DFT results

clean Si-Co-Si trilayer-terminated CoSi₂(111), surface Co atom (bonded to H and 7 Si, and to C of the adsorbate; 0.4 Å below the adsorbate-free surface's top heavy atom) beside intact adsorbed NiCp2, θ = 0.91 nm⁻² | RPBE ΔSCF on r²SCAN+rVV10 geometries (remark: its lab check passed, but had no case like this; partly dissociated, with a bond stretched by over 18%; its calibration, in a metal, may not carry over) | Co 2p3/2 core-level binding energy (CLBE, Fermi-level reference, aligned to one measured peak): 778.50 eV
product adduct in the gas-phase ligand-exchange reaction of WH₃(O)F with AlH₃ to give WH₄(O) and AlH₂F, multiplicity: singlet | r²SCAN-D4//ωB97X-D3(BJ) (remark: not checked against measurements) | H − H(separated reactants) at 298 K: -182.1 kJ mol⁻¹
bare AlN(10-10), C atom (bonded to F and 2 C, and to Al of the surface) of intact adsorbed hexafluorobutadiene, coverage 1.08 per nm² | r²SCAN+rVV10 (remark: at best metastable, as a reacted form is lower) | carbon–fluorine bond length: 1.41 Å | shortest C-C bond distance: 1.46 Å | maximum C–C bond length: 1.57 Å | C–Al bond length to the surface: 2.07 Å | height h above the top non-H atom of the adsorbate-free slab: 2.0 Å
single-layer MoS₂ with 1.4 adsorbed H atoms per nm², reaction 1/2 H2(g) → H(surface), 1.40 nm² supercell | HSE06//r²SCAN+rVV10 (remark: not checked against measurements) | mean ΔE_rxn from zero up to this coverage: 1.34 eV